Within DFT-HSE06, antisite Ta on the Pd sublattice (Ta_Pd) in Ta2PdS6 (C2/m) is found to have a (+1/0) level relative to the valence band maximum of 0.29 eV and a (+1/0) level's depth below the conduction band minimum of 0.02 eV.
N replacing Sb (N_Sb) in MgTa2Ir3Sb3 (Cc) (4a site at x = 0.27, y = 0.42, z = 0.75, growth conditions giving the lowest defect formation energy) was studied in r²SCAN with HSE06 band edges (remark: further charges may be stable), where its ΔEf(q = 0) with the Fermi energy at the VBM equals 6.74 eV, its ΔEf(q = -1) with the Fermi energy at the VBM equals 6.85 eV, its ΔEf(q = -3) with the Fermi energy at the VBM equals 8.08 eV and its ΔEf(q = -4) with the Fermi energy at the VBM equals 8.92 eV.
The (100) surface of HgIn4Te3 (Pmn21) (ending in half a plane of In over HgIn2Te) was studied in r²SCAN+rVV10, where its workfunction equals 4.2 eV.
Within r²SCAN+rVV10, the C4H4CdN4O6 (001) surface (P2_1/c) (top layer O (out of CHO), then O, N (out of HN), O (out of HO) and O and, on the other side, top layer H (out of HO), then H (out of HN), N, C, N, CH (out of CHO), C, H, C, C, H, C, CHO, N, O, C, N, HN, HO, O, N, Cd, O, 2 O, O, Cd, N, O, HO, HN, N, C, O, N and CHO) is found to have a mean surface excess energy per unit area of 0.34 J m⁻², an occupied surface-state energy relative to the VBM of 0.80 eV and a mean tensile surface stress τ (in-plane average) of 0.2 N/m.